Simulation summary

At the HSE06 level, HfZrSi4C6 in No. 8 shows a cell volume per atom of 12 Å^3/atom.

At the SevenNet-l3i5 (machine-learned potential) level, Heusler FeCo2Ge in No. 225 (biaxially strained by -3% in the (110) plane) shows a cell volume per atom of 11 Å^3/atom.

At the SCAN+rVV10 level, RbNa2VO4 in No. 121 shows a cell volume per atom of 15 Å^3/atom.

According to GFN1-xTB (tight binding), Ga2Al3P5 in No. 160 ([11-20] axis strained uniaxially by +3.6%) has a cell volume per atom of 22 Å^3/atom.